Compound  Space group  System  Method  Result
Cd<sub>4</sub>HgSe<sub>5</sub>  #82  -  Stillinger-Weber (force field)  V/N 27.8 Å³/atom
SrPbHgO<sub>2</sub>Cl<sub>2</sub>  #8  -  HLE17  conduction-band effective mass 0.87 m0
Hf<sub>2</sub>ZrSiO<sub>8</sub>  #35  with the lattice vectors of Hf<sub>2</sub>TiSiO<sub>8</sub>  mBJ  conduction-band effective mass 1.20 m0
TiSnPtTe<sub>6</sub>  #8  -  PBEsol+DMFT  maximum long-time d-shell magnetic moment in the paramagnetic phase 0.094 Bohr magnetons; maximum equal-time d-shell moment 1.555 Bohr magnetons